Computed values

Calculations on a C atom (in C8H20HfO4; bonded to 3 H and C; C-C 1.52 Å; one of 3 alike) of reacted Hf(OEt)4 (split into C6H15HfO3 (on O) and C2H5O (on Si)) on amorphous SiO2 surface at a coverage of 4.1 OH per nm² (coverage 0.34 per nm²) with HSE06 ΔSCF on r²SCAN+rVV10 geometries (remark: its lab check passed, but had no case like this; one small patch, and a learned potential made the glass; the surface is metastable, as it has a lower form; other products may be lower) yield a core-level C 1s binding energy (from the vacuum level of the adsorbate-free surface, calibrated to one measured line) of 289.69 eV.

With r²SCAN on r²SCAN+rVV10 geometries, we obtain for a C atom (bonded to H, N and C; one of 2 alike) of intact adsorbed pyridine on bare a-InGaZnO4 (coverage 0.86 per nm²) (remark: one small patch, and a learned potential made the glass) a Bader charge of C (ground state) of 0.42 e, a Bader charge of C (with the core hole, counting its charge) of -0.73 e, an adsorbate's gain of Bader electrons with the core hole (which overstates the charge transfer) of 0.15 and a range of the initial-state C 1s shifts over the like atoms (highest less lowest) of 0.13 eV.